First-principles data

r2SCAN+rVV10 gives ZrSnSe4 [Imm2] (temperature: 300 K) a κ_lat of 3.1 W/(m·K), a lattice thermal conductivity κ_pure of isotopically pure material of 3.1 W/(m·K), a κL at 100 nm grain size of 2.1 W/(m·K), a phonon thermal diffusivity Dph of 2.1 mm²/s, a volumetric specific heat at constant volume of 1.50 MJ/(m³ K) and a heat-capacity-weighted anharmonic linewidth (% of frequency) of 3.2.
DFT (r2SCAN) predicts that CaTaSbO6 [P-31c] (temperature: 300 K) has a lattice thermal conductivity along the a axis of 8.0 W/(m·K), a b-direction phonon thermal conductivity kph of 8.0 W/(m·K) and a LTC along the c-axis of 3.2 W/(m·K).
DFT (r2SCAN) gives beta-molybdenum monoboride (temperature: 600 K) a Λ_median of heat-carrying phonons of 38 nm, a median group velocity of heat-carrying phonons of 3.7 km s⁻¹ and a median phonon scattering time for heat-carrying modes of 11 ps.
DFT (r2SCAN) predicts that SrAg6O4 [Pnna] (temperature: 300 K) has a Λ_median of heat-carrying phonons of 6.0 nm, a median group velocity of heat-carrying phonons of 1.2 km s⁻¹ and a median phonon scattering time for heat-carrying modes of 5.0 ps.
r2SCAN+rVV10 predicts that Bi2OS2 [P4/nmm] has a specific heat at constant volume at 298 K of 0.230 J g⁻¹ K⁻¹.
DFT (r2SCAN) predicts that Ca2TeF2 [I4/mmm] (at 600 K) has a Λ_median of heat-carrying phonons of 3.5 nm, a median group velocity of heat-carrying phonons of 2.6 km s⁻¹ and a median phonon scattering time for heat-carrying modes of 1.6 ps.
r2SCAN+SOC predicts that electrons as charge carriers in ordered RuAs1.5P0.5 [Pm] (remark: The undoped crystal's own electrons and holes change the coefficient by 10 μV/K or more up to 10¹⁹ per cm³ at 600 K and up to 10²⁰ at 900 K, and the second set's often at heavier doping and lower temperature too. Those values, of which some even have their sign reversed, hang on the gap, and on giving electrons and holes the same relaxation time. r2SCAN usually makes a gap too narrow. HSE06 gives these bands a gap of 0.84 eV) has a Seebeck coefficient at room temperature and a carrier concentration of 1e+18 cm⁻³ of -531 μV/K, a Seebeck coefficient at room temperature and a carrier concentration of 1e+19 cm⁻³ of -336 μV/K, a Seebeck coefficient at room temperature and a carrier concentration of 1e+20 cm⁻³ of -157 μV/K and a Seebeck coefficient at room temperature and a carrier concentration of 1e+21 cm⁻³ of -44 μV/K.
r2SCAN+SOC predicts that electrons as charge carriers in CaCu2O4 [Pmna] (remark: The undoped crystal's own electrons and holes change the coefficient by 10 μV/K or more up to 10¹⁸ per cm³ at 900 K, and the second set's often at heavier doping and lower temperature too. Those values hang on the gap, and on giving electrons and holes the same relaxation time. r2SCAN usually makes a gap too narrow. HSE06 gives these bands a gap of 2.52 eV) has a Seebeck coefficient at 900 K and a carrier concentration of 1e+18 cm⁻³ of -538 μV/K, a Seebeck coefficient at 900 K and a carrier concentration of 1e+19 cm⁻³ of -610 μV/K, a Seebeck coefficient at 900 K and a carrier concentration of 1e+20 cm⁻³ of -422 μV/K and a Seebeck coefficient at 900 K and a carrier concentration of 1e+21 cm⁻³ of -225 μV/K.
DFT (r2SCAN) gives BaSrY4O8 [Pmc21] a static k value of 18.9.
r2SCAN+U gives MnTiTeO6 [P-31c] (temperature: 300 K) a third-order anharmonic force in classically sampled thermal configurations as a percent of the harmonic force of 13, a four-phonon percentage of the total scattering rate of heat-carrying phonons of 7 and a coherences' conductivity κC as a percentage of total lattice thermal conductivity of 7.
DFT (r2SCAN) gives B2 CaPd an intrinsic resistivity at 300 K of 7.3 μΩ-cm.
r2SCAN+rVV10 gives RhSbSe4 [C2/m] a NN Rh–Se separation of 2.49 Å and a NN Sb–Se separation of 2.64 Å.
DFT (r2SCAN) gives GaIrS [Pmn21] (remark: signs depend on the cell's orientation) a r33 of 3.98 pm/V, a r51 of 1.91 pm/V, a r13 of 1.12 pm/V, a r23 of 0.12 pm/V and a r42 of -0.07 pm/V.
r2SCAN+U predicts that CrVO3 [R3c] (temperature: 300 K) has a κ_lat of 29 W/(m·K), a lattice thermal conductivity κ_pure of isotopically pure material of 29 W/(m·K), a κL at 100 nm grain size of 16 W/(m·K), a phonon thermal diffusivity Dph of 9.5 mm²/s, a volumetric specific heat at constant volume of 3.06 MJ/(m³ K) and a heat-capacity-weighted anharmonic linewidth (% of frequency) of 0.74.
r2SCAN+SOC predicts that electrons in C11H16N2O6Zn [P1] (remark: The electrons are so heavy that they may hop rather than move in bands, which the calculation assumes) has a maximum S²σ/τ at room temperature of 5.9 ×10¹⁰ W/(m K² s), a maximum S²σ/τ at 600 K of 4.8 ×10¹⁰ W/(m K² s) and a maximum S²σ/τ at 900 K of 3.8 ×10¹⁰ W/(m K² s).
r2SCAN+U predicts that Sr6CoRu2O12 [C2/m] (temperature: 300 K) has a frequency at which the normalised accumulated lattice thermal conductivity reaches 50% of 55 cm⁻¹ and a frequency at which the normalised accumulated lattice thermal conductivity reaches 90% of 228 cm⁻¹.
r2SCAN+rVV10 gives Cu2BeGeTe4 [I-4] (temperature: 600 K) a third-order anharmonic force in classically sampled thermal configurations as a percent of the harmonic force of 29, a four-phonon percentage of the total scattering rate of heat-carrying phonons of 23 and a coherences' conductivity κC as a percentage of total lattice thermal conductivity of 2.
r2SCAN+rVV10 predicts that KLiTiSe3 [C2/c] (remark: without LO-TO splitting) has a highest phonon wavenumber at q = 0 (without LO–TO splitting) of 363 cm⁻¹.
DFT (r2SCAN) predicts that Nb2B3 [Cmcm] (temperature: 300 K) has a Λ_median of heat-carrying phonons of 200 nm, a median group velocity of heat-carrying phonons of 4.3 km s⁻¹ and a median phonon scattering time for heat-carrying modes of 43 ps.
r2SCAN+rVV10 and r2SCAN gives Tl2ZnI4 [P21] an elastic modulus c44 of 7.2 GPa, an elastic modulus c55 of 9.4 GPa, an elastic modulus c66 of 4.8 GPa, an elastic modulus c15 of -5.2 GPa, an elastic modulus c25 of 0.2 GPa and an elastic modulus c35 of 6.3 GPa.
DFT (r2SCAN) gives Y3SbO3 [C2/m] an electronic contribution to the dielectric constant of 7.86, an ionic dielectric constant of 16.6, a n of 2.80, a birefringence δ of 0.738, a R (below Eg) of 0.225 and an electronic polarizability of 21.5 Å³ per formula unit.
r2SCAN+rVV10 gives mackinawite (iron(II) sulfide) (temperature: 600 K) a lattice thermal conductivity along the a axis of 5.5 W/(m·K), a b-direction phonon thermal conductivity kph of 5.5 W/(m·K) and a LTC along the c-axis of 0.90 W/(m·K).
hybrid DFT (HSE06) predicts that PbBrCl (lead bromochloride) [Pnma] has an electronic contribution to the dielectric constant of 5.27, a n of 2.30, a birefringence δ of 0.058, a R (below Eg) of 0.155 and an electronic polarizability of 11.4 Å³ per formula unit.
DFT (r2SCAN) predicts that Ti3Mo3Ge2Si [P-62m] has an electron–phonon coupling constant λ of 1.10, a share of the total EPC constant due to the three lowest-frequency phonon branches of 20 %, a superconducting transition temperature of 16 K, a Tc (anisotropic) of 16 K, a Tc (McMillan) of 15 K and a critical temperature Tc estimated with the Allen–Dynes equation of 16 K.
r2SCAN+SOC gives electrons as charge carriers in CuAlTeSe [I212121] a Seebeck coefficient at 900 K and a carrier concentration of 1e+18 cm⁻³ of -432 μV/K, a Seebeck coefficient at 900 K and a carrier concentration of 1e+19 cm⁻³ of -243 μV/K and a Seebeck coefficient at 900 K and a carrier concentration of 1e+20 cm⁻³ of -109 μV/K.
r2SCAN+U predicts that KCoO2 [P4/nmm] (temperature: 300 K) has a frequency at which the normalised accumulated lattice thermal conductivity reaches 50% of 71 cm⁻¹ and a frequency at which the normalised accumulated lattice thermal conductivity reaches 90% of 339 cm⁻¹.
DFT (r2SCAN) predicts that EuPdP [P63/mmc] has a maximum phonon frequency of 324 cm⁻¹, an average phonon frequency ⟨ω⟩ of 151 cm⁻¹, a θD (from mean phonon frequency) of 289 K, a width of the widest forbidden frequency range between phonon bands of 125 cm⁻¹, a phonon zero-point energy EZP of 28.1 meV per atom and a specific heat at constant volume at 298 K of 0.244 J g⁻¹ K⁻¹.
DFT (r2SCAN) predicts that Zn2SnSiAs4 [I-4] (remark: signs depend on the cell's orientation) has a SHG coefficient d14 of -128 pm/V and a SHG coefficient d31 of -24.3 pm/V.
DFT (r2SCAN) predicts that Sc2TeO6 [P321] (at 600 K) has a lattice thermal conductivity along the a axis of 3.7 W/(m·K), a b-direction phonon thermal conductivity kph of 3.7 W/(m·K) and a LTC along the c-axis of 4.1 W/(m·K).
DFT (r2SCAN) gives SrYF5 [C2/c] a NN Y–F separation of 2.24 Å and a NN Sr–F separation of 2.53 Å.
DFT (r2SCAN) gives double perovskite neodymium magnesium titanate (remark: 4f levels left out) a ΔE_hull of 0.0 meV per atom and a crystallographic density Dx of 6.36 g cm⁻³.
r2SCAN+rVV10 predicts that SiS2-type beryllium iodide (temperature: 300 K) has a κL along a in a single 100 nm grain of 0.46 W/(m·K), a single-grain lattice thermal conductivity κl (b axis, 100 nm grain) of 0.43 W/(m·K) and a κL ∥ c (within one 100 nm grain) of 3.0 W/(m·K).